1. CH₄ on hydroxyl-covered β-Ga₂O₃(010), terminal OH density 5.8 nm⁻², bridging OH density 5.8 nm⁻², molecular adsorption, coverage 0.73 nm⁻²: r²SCAN+rVV10 shortest nonbonded C···Ga distance between adsorbate C and surface Ga 3.41 Å, largest change in C-H bond length on adsorption 0.004 Å